Within HSE, AgAlO₂ [P6₃/mmc] (shear strain of +6.75% between the [0001] and [112̄0] directions) (remark: doubtful: two programs disagree under PBEsol) is found to have a hole mass (harmonic mean over directions) of 3.470 m_e.
Ag₅Se₂Cl [C2/m] was studied in vdW-DF-C09, where its hole mass (harmonic mean over directions) equals 0.873 m_e.
Within r²SCAN+D3(BJ)-ATM, C₄H₃N₃ [Pc] (remark: doubtful) is found to have a hole mass (harmonic mean over directions) of 5.913 m_e.
Within r²SCAN, NaBaLaBr₆ [P3] (under biaxial strain of +0.5% in the (0001) plane) (remark: doubtful) is found to have a hole mass (harmonic mean over directions) of 0.927 m_e.
CuPS₃ [P4₂/mnm] (under 1 GPa) was studied in GAM, where its hole mass (harmonic mean over directions) equals 1.519 m_e.
Cd₃Zn₃SSe₅ [P3m1] was studied in r²SCAN, where its hole mass (harmonic mean over directions) equals 0.381 m_e.
NaAlSTe [I2₁2₁2₁] was studied in r²SCAN (remark: doubtful), where its hole mass (harmonic mean over directions) equals 1.197 m_e.
Sr2GeO2Te2 [C2/m] (at 1.5 GPa) was studied in GGA-PBEsol, where its hole mass (harmonic mean over directions) equals 0.333 m_e.
BiInS₃ [R3m] (constrained to the BiInSe₃ lattice) was studied in HISS+SOC (remark: doubtful), where its hole mass (harmonic mean over directions) equals 0.956 m_e.
CeNF [R3̄m] was studied in r²SCAN+D3(BJ), where its hole mass (harmonic mean over directions) equals 1.459 m_e.
γ-Si₃N₄ [Fd3̄m] (+1.6% axial strain along [110] at fixed cross-section) was studied in GFN1-xTB (tight binding), where its hole mass (harmonic mean over directions) equals 0.923 m_e, its energy relative to the unstrained cell equals 3.538 meV/atom and its uniaxial stress, positive in tension equals 7.728 GPa.
Within LAK, Ag₂CuPO₄ [P1] (uniaxial [001] strain of -1.6%) is found to have a hole mass (harmonic mean over directions) of 2.830 m_e.
CaHfS₃ [R3̄] was studied in vdW-DF2, where its hole mass (harmonic mean over directions) equals 0.635 m_e.
PbCd₄Se₅ [Imm2] (-4.5% axial strain along [001] at fixed cross-section) was studied in TM (remark: doubtful), where its hole mass (harmonic mean over directions) equals 3.951 m_e.
C2N2S [Cmce] (on the lattice of C2N2Se) was studied in GGA-PBEsol, where its hole mass (harmonic mean over directions) equals 2.367 m_e.
ordered Ta₁.₅Nb₀.₅O₅ [Cm] (under biaxial strain of +0.8% in the (001) plane) was studied in r²SCAN (remark: doubtful), where its hole mass (harmonic mean over directions) equals 2.163 m_e.
Within TASK, SrGeTe2 [P4/mmm] (on the lattice of CaGeTe2) is found to have a hole mass (harmonic mean over directions) of 0.076 m_e.
Within GGA-PBEsol, Ca₅B₃O₉F [Cm] (shear strain of +4.5% between the [100] and [010] directions) (remark: doubtful) is found to have a hole mass (harmonic mean over directions) of 3.039 m_e.
Within MS-PBEl, Li₃BrI₂ [Imm2] (remark: doubtful) is found to have a hole mass (harmonic mean over directions) of 1.350 m_e.
Within mBJ, KCO₂H [Cmcm] (under biaxial strain of +2% in the (100) plane) (remark: doubtful) is found to have a hole mass (harmonic mean over directions) of 5.774 m_e.
ScPO₄ [P6₂22] was studied in HSE (remark: doubtful), where its hole mass (harmonic mean over directions) equals 2.455 m_e.
CaPdO₃ [P6₃/mmc] (under 8 GPa) was studied in DFT-LDA, where its hole mass (harmonic mean over directions) equals 1.852 m_e.
K₅AgO₂Se [P4/mmm] (uniaxial [001] strain of +2%) was studied in DFT-LDA, where its hole mass (harmonic mean over directions) equals 2.220 m_e.
elpasolite Cs₂AgBiBr₆ (under biaxial strain of +2.4% in the (001) plane) was studied in DFT-LDA, where its hole mass (harmonic mean over directions) equals 0.320 m_e, its energy relative to the unstrained cell equals 7.872 meV/atom and its mean in-plane stress, positive in tension equals 1.455 GPa.